Calculated properties

## orthorhombic ScGe3 (space group No. 63), neutral vacant scandium site, 32-site supercell
DFT (PBEsol) results
N(E) within ~0.4 eV of EF: 0.396 states/eV per atom

## Zr3Pt4Sb4 (space group I-42m), neutral Sb vacancy (8-fold site), 33-atom cell, from the pure elements
MS-B86bl results
remark: doubtful: it includes the strain energy of another functional's geometry
defect formation enthalpy ΔHf: 4.8 eV

## A15 V3Ge (space group No. 223), tin replacing vanadium, 1 of 24 replaced
DFT (PBEsol) results
N(E) within ~0.4 eV of EF: 0.990 states/eV per atom

## Ba6GaSb2 (space group P-62m)
PET-MAD-S 1.6 (machine-learned potential) results
elastic stiffness coefficient c44: 15.08 GPa
Poisson's ratio (Voigt–Reuss–Hill average): 0.271
polycrystalline longitudinal sound velocity: 2.910 km s⁻¹
polycrystalline shear wave velocity: 1.632 km s⁻¹
θD^el: 155.4 K

## TiNb5 (space group Cmmm), (100) surface, 4.6 Å film
r2SCAN+SOC results
workfunction: 4.4 eV

## tetragonal LaTiAlGe2 (space group No. 119), (100) surface plane, thickness t = 10.2 Å
DFT (r2SCAN) results
workfunction: 4.0 eV

## B1 InAs
r2SCAN-L results
remark: doubtful
N(E) within ~0.4 eV of EF: 0.553 states/eV per atom

## LaSc3Al8 (space group Cm)
DFT (r2SCAN) results
N(E) within ~0.4 eV of EF: 0.536 states/eV per atom